[r²SCAN] SrPt2Ga2 (No. 129), wavelength: 633, thickness: 10: b* color value (+ yellow, − blue) = 6, CIELAB chroma = 6, solar absorptivity of a planar surface = 32 %, T_vis (daylight, 10 nm thick film) = 34 %, energy width of the hyperbolic regime = 0.00 eV, polarization contrast in reflectance at 633 nm = 16 points
[r²SCAN+rVV10] Pd3C2O2 (No. 162), wavelength: 775, thickness: 10: b* color value (+ yellow, − blue) = 8, CIELAB chroma = 8, solar absorptivity of a planar surface = 57 %, T_vis (daylight, 10 nm thick film) = 52 %, energy width of the hyperbolic regime = 0.73 eV, polarization contrast in reflectance at 775 nm = 23 points